According to HSE06 hybrid DFT, tetragonal Pb4GeS5 in I4 ((001)-plane biaxial strain: -0.8%) has a computed band gap of 1.03 eV. In experiments on unstrained AgSbS2 (miargyrite, C2/c), the density is 5.26 g/cm³. At the HSE06 hybrid DFT level, orthorhombic silver antimony sulfide in Pnma ((010)-plane biaxial strain: -0.5%) shows a lattice constant a of 6.262 Å, a lattice constant b of 3.894 Å, a lattice constant c of 15.60 Å, a density of 5.129 g/cm³, a mean distance to the nearest neighbour of 2.484 Å and a shortest distance from Ag to its first shell of neighbours of 2.545 Å. According to GW (G₀W₀@r2SCAN), monoclinic C2I4O2Pt2 in C2/c (at 2 gigapascals) has a computed band gap of 2.87 eV. At the PET-OMAD-S (machine-learned potential) level, rhombohedral BeHg6Te7 in R3 shows a lowest optical phonon at the zone centre (negative if imaginary) of 23.72 cm⁻¹. According to vdW-DF-C09, tetragonal NaAlSiTe4 in I-4 has a formation energy of -0.36 eV per atom. At the r2SCAN-L level, tetragonal lithium orthovanadate in I-42m shows a formation energy of -2.51 eV per atom. According to r2SCAN meta-GGA, monoclinic germanium(IV) sulfide in P21/c (remark: doubtful) has a hole mass (harmonic mean over directions) of 1.724 m_e. At the PET-OMat-S (machine-learned potential) level, orthorhombic SrCuF4 in Cmcm shows a shear modulus (Hill average) of 17.85 GPa, a Young's modulus (Hill average) of 48.37 GPa, a Poisson's ratio (Hill average) of 0.355, a longitudinal speed of sound in a polycrystal of 4.273 km/s, a transverse speed of sound in a polycrystal of 2.025 km/s and an elastic Debye temperature of 278.5 K. At the PET-MAD-S 1.6 (machine-learned potential) level, Cs4RbKP2 in P-6m2 shows a formation energy of -0.31 eV per atom. At the HSE06 hybrid DFT level, NaLaIn2Cl6 in R3 (remark: doubtful) shows a hole mass (harmonic mean over directions) of 5.514 m_e. At the GGA-PBEsol level, trigonal Ti5Cu3Co2 in P3m1 shows a net magnetic moment of 0.10 μB per atom. At the BEEF-vdW level, As2Sb2S3Te3 in P2/m shows a formation energy of -0.03 eV per atom. At the SG4 level, trigonal Zr3TaSi2 in P-3m1 shows a formation energy of -0.60 eV per atom. At the MS-B86bl level, CaIn5O8 in F-43m (at 15 GPa) shows a density of states within about 0.4 eV of the Fermi level of 0.079 states/eV per atom. At the HISS+SOC level, Hf2ZrVMn2Si4 in Cm (+0.8% uniaxial strain along [010]) shows a computed band gap of 0.00 eV. At the WC level, tetragonal Na5CuN2 in I4/mmm (uniaxially strained by +0.5% along [001]) shows a computed band gap of 0.00 eV. In the lab, AlSb (4-coordinated, F-43m) shows a bulk modulus of 57.3 GPa. At the PET-OMat-S (machine-learned potential) level, orthorhombic aluminum antimonide in Cmcm shows a bulk modulus of 37 GPa. At the WC level, trigonal CaSmPd2As2 in P-3m1 shows a net magnetic moment of 0.85 μB per atom. At the HSE06 hybrid DFT level, Pt8Ni in I4/mmm shows a net magnetic moment of 0.46 μB per atom. At the r2SCAN meta-GGA level, TiSi3O8 in P2/m (+1% biaxial strain in the (001) plane) (remark: doubtful) shows a mean electron effective mass of 1.21 electron masses. At the GGA-PBEsol level, trigonal WVSi4C6 in P3m1 shows a formation energy of 0.05 eV per atom. According to DFT-LDA, CoN in P63mc has a computed band gap of 0.00 eV. At the BLYP level, tetragonal TaIrNi2 in P4/mmm (in the TaCoNi2 lattice) shows a net magnetic moment of 0.00 μB per atom. At the HSE06 hybrid DFT level, orthorhombic In2B2NAs3 in Amm2 (at 3 gigapascals) shows a computed band gap of 0.00 eV.